| Formula | Symmetry | Case | Functional | Remark | Result |
|---|---|---|---|---|---|
| tetragonal BaAg$_{2}$MnO$_{6}$ | P4/nmm, No. 129 | - | DFT-r2SCAN | the magnetic order is undecided | net moment 0.1 μB/atom |
| FeInHf2O6 | Pca21 | - | r2SCAN+U | - | largest atomic moment 3.27 μB; magnetisation 0.00 T; lead of parallel spins over the best other order -76 meV per magnetic atom |
| Ge3MoN3 | P-3m1 | - | DFT-r2SCAN | - | density 6.31 g/cm³; cohesive energy 4.69 eV/atom; states at Fermi level 0.115 per eV per atom |
| ScTiSi | I4/mmm | - | DFT-r2SCAN | - | largest atomic moment 0.84 μB; magnetisation 0.33 T; size of the spin polarisation at Fermi level 24 %; lead of parallel spins over the best other order 24.9 meV per magnetic atom |
| monoclinic MnFeB | C2/m, No. 12 | (110)-oriented surface | DFT-r2SCAN | - | surface energy 2.4 J/m2 |
| monoclinic Ba$_{2}$LuO$_{3}$(O$_{2}$) | Cm, No. 8 | - | DFT-r2SCAN | - | volume 17 Å³/atom |
| tetragonal TaNi$_{9}$Ga$_{2}$ | P4/mmm, No. 123 | (113)-oriented surface | DFT-r2SCAN | - | surface energy 2.2 J/m2 |
| rhombohedral Sb$_{2}$B$_{3}$N$_{3}$TeI | R32, No. 155 | - | r2SCAN+rVV10 | - | density 4.46 g/cm³; energy above competing phases 31 meV/atom; cohesive energy 5.18 eV/atom |
| triclinic K$_{2}$ReCl$_{2}$F$_{4}$ | P-1, No. 2 | - | r2SCAN+rVV10 | - | volume 19 Å³/atom |
| cubic Co$_{2}$MnAl | Fm-3m, No. 225 | - | DFT-r2SCAN | - | density 7.31 g/cm³; cohesive energy 4.42 eV/atom; states at Fermi level 0.41 per eV per atom |
| monoclinic Fe$_{13}$V$_{8}$O$_{32}$ | C2/m, No. 12 | (001)-oriented surface | DFT-r2SCAN | - | surface energy 1.1 J/m2 |
| tetragonal Na$_{2}$CdOF$_{2}$ | I4/mmm, No. 139 | - | r2SCAN+rVV10 | - | shear modulus 43 GPa; Young's modulus 111 GPa |